First-principles data

Compound, Symmetry, System, Method, Remark, Result, experimental value
orthorhombic Y2ZrO5, "Pnma, no. 62", uniaxial strain ε = +2% along [001], DFT (PBEsol), doubtful, hole mass (harmonic mean over directions) 4.517 m_e, -
body-centered tetragonal ZnO, -, uniaxial strain ε = -1.5% along [100], HSE06@PBE, -, computed smallest direct gap 2.606 eV, "unstrained ZnO (wurtzite, P63mc): band gap 3.2 eV"
tetragonal Bi2CoNiO6, "P4mm, no. 99", uniaxial strain ε = +1% along [001], rev-vdW-DF2, -, computed band gap 0.0 eV, -
Zn5S2Se2Te, Imm2, -, DFT (PBEsol), -, computed smallest direct gap 0.860 eV, -
cubic In4SbAs3, "P-43m, no. 215", -, DFT (PBEsol), -, volume 30 Å³ per atom, -
rhombohedral Mg3Zn2O5, "R-3m, no. 166", +3% axial strain along [0001] at fixed cross-section, DFT (PBEsol), -, "energy relative to the unstrained cell 8.412 meV/atom; uniaxial stress, positive in tension 9.331 GPa", -
tetragonal YNi2Si2, "I4/mmm, no. 139", uniaxial strain ε = +1.6% along [100], r2SCAN meta-GGA, -, "density of states within about 0.2 eV of the Fermi level 0.567 states/eV per atom; energy relative to the unstrained cell 2.234 meV/atom; uniaxial stress, positive in tension 3.292 GPa", -
KCuTiN2, P-4m2, -, PET-MAD-S 1.6 (machine-learned potential), without LO-TO splitting, highest zone-center phonon 532 cm⁻¹, -
orthorhombic CaPbZr2O6, "Pmm2, no. 25", -, DFT-LDA, -, volume 14 Å³ per atom, -
orthorhombic Pb2BiNbO6, "Amm2, no. 38", -, r2SCAN meta-GGA, doubtful, electron effective mass 0.74 electron masses, -
rhombohedral In3GaSb4, "R3m, no. 160", -, PET-OMAD-S (machine-learned potential), -, volume 33 Å³ per atom, -
rhombohedral Zr3N, "R-3c, no. 167", "under biaxial strain of -2.25% in the (0001) plane, other dimensions fixed", LDA (VWN), doubtful: it includes the strain energy of another functional's geometry, energy relative to the unstrained cell 2.440 meV/atom, -
tetragonal Al2BiSe4, "P4/nnc, no. 126", -, DFT-LDA, -, hole mass (harmonic mean over directions) 0.727 m_e, -
cubic RbCdF3, "Pm-3m, no. 221", constrained to the RbZnF3 lattice, vdW-DF, -, lowest optical phonon at the zone centre (negative if imaginary) -64.63 cm⁻¹, -
tetragonal MgSnO2, "P4/nmm, no. 129", -, revPBE+D3, -, computed smallest direct gap 1.842 eV, -
InGaN2, P3m1, at 6 GPa, DFT (PBEsol), without LO-TO splitting, highest zone-center phonon 679 cm⁻¹, -
hexagonal Y2MnNiO6, "P-6m2, no. 187", -, DFT (PBEsol), -, volume 12 Å³ per atom, -
monoclinic HgZn7S6Se2, "Cm, no. 8", -, DFT (PBE), -, lattice constant a 26.73 Å; lattice constant b 3.935 Å; lattice constant c 6.850 Å; density 4.808 g/cm³; mean distance to the nearest neighbour 2.384 Å; β of the conventional cell 104.8 °, -
2H-WTe2, -, -, optB88-vdW, -, elastic constant C33 75.83 GPa; elastic constant C44 24.97 GPa; Poisson's ratio (Hill average) 0.233, -
orthorhombic Ba2GaNbO6, "Pmm2, no. 25", -, PET-OMAD-S (machine-learned potential), doubtful, bulk modulus 150 GPa, -
CaSrTi2O6, P4/mmm, -, AM05, doubtful: it includes the strain energy of another functional's geometry, formation energy -3.1 eV per atom, -
trigonal W2Mo2S7Te, "P3m1, no. 156", (0001) in-plane biaxial strain of +0.75%, GFN1-xTB (tight binding), -, "energy relative to the unstrained cell 1.286 meV/atom; mean in-plane stress, positive in tension 1.557 GPa", -
orthorhombic ZrWN2, "Pmm2, no. 25", constrained to the VWN2 lattice, DFT-LDA, -, mean distance to the nearest neighbour 2.074 Å; mean distance from the Zr site to its 6 nearest neighbours 2.136 Å, -
orthorhombic MoAg, "Cmmm, no. 65", "+0.75% shear, axes [010] and [100]", DFT (PBEsol), -, lowest optical phonon at the zone centre (negative if imaginary) 71.71 cm⁻¹, -